Computed values

## GaP in F$\bar{4}$3m, (110) APB, after in-plane rigid-body translation from the ideal structure, 3% compressive strain normal to the plane, including work against the constant stress
r²SCAN results
expansion normal to the fault plane: 0.018 angstrom

## InAs in F$\bar{4}$3m, intrinsic SF on (111), 3% out-of-plane compression, with work against the resulting constant stress counted in the energy
r²SCAN results
expansion normal to the fault plane: 0.026 angstrom
potential energy offset for electrons across the fault, cation-face side minus anion-face side: 0.032 eV

## intrinsic SF on (111) in random-alloy ZB GaAs$_{0.917}$Bi$_{0.083}$, neglecting segregation
r²SCAN results
expansion normal to the fault plane: 0.033 angstrom

## BAs in F-43m, intrinsic stacking fault on (111), under 2% compressive biaxial strain in the plane
r²SCAN results
expansion normal to the fault plane: 0.034 angstrom
potential energy offset for electrons across the fault, cation-face side minus anion-face side: -0.044 eV

## AlAs in F$\bar{4}$3m, (110) APB, laterally shifted from the ideal geometry, under 2% biaxial tension in the fault plane
r²SCAN results
expansion normal to the fault plane: 0.092 angstrom

## InP in P6$_{3}$mc, extrinsic-type stacking fault on the (0001) plane
r²SCAN results
expansion normal to the fault plane: -0.026 angstrom
potential energy offset for electrons across the fault, cation-face side minus anion-face side: -0.041 eV

## Ir in Fm$\bar{3}$m, three-layer (111) twin lamella, two-interface total
r²SCAN results
remark: rough
expansion normal to the fault plane: 0.01 angstrom

## AlN in P6$_{3}$mc, I3 stacking fault, also called T2, on the (0001) plane
r²SCAN results
expansion normal to the fault plane: 0.072 angstrom
potential energy offset for electrons across the fault, cation-face side minus anion-face side: -0.577 eV

## Mg in P63/mmc, extrinsic stacking fault on (0001)
r²SCAN results
remark: rough
expansion normal to the fault plane: 0.04 angstrom

## intrinsic SF on (111) in a disordered face-centred cubic Cu$_{0.917}$In$_{0.083}$ alloy, neglecting segregation
r²SCAN results
remark: rough
expansion normal to the fault plane: 0.01 angstrom

## Ir3Ta in Pm-3m, complex stacking fault on (111), with a shift of 1/6[11-2]
r²SCAN results
remark: rough
expansion normal to the fault plane: 0.01 angstrom

## intrinsic SF on (111) in random-alloy ZB CdTe$_{0.833}$Se$_{0.167}$, neglecting segregation
r²SCAN results
expansion normal to the fault plane: 0.014 angstrom

## SiC in P63mc, double Shockley stacking fault (6,2) on (0001), 4H polytype, Zhdanov numbers counted towards the Si face, under 2% tensile biaxial strain in the plane
r²SCAN results
expansion normal to the fault plane: -0.016 angstrom
potential energy offset for electrons across the fault, cation-face side minus anion-face side: -0.298 eV

## Ni$_{3}$Ga in Pm$\bar{3}$m, coherent twin boundary with (111) as the twin plane
r²SCAN results
remark: rough
expansion normal to the fault plane: -0.02 angstrom

## (111) generalized stacking fault at the midpoint of the 1/6[11$\bar{2}$] shear in an fcc Al$_{0.833}$Zn$_{0.167}$ random solid solution, neglecting segregation
r²SCAN results
remark: rough
expansion normal to the fault plane: 0.08 angstrom

## Os in P63/mmc, I2 stacking fault on (0001), under 2% tensile biaxial strain in the plane
r²SCAN results
remark: rough
expansion normal to the fault plane: 0.09 angstrom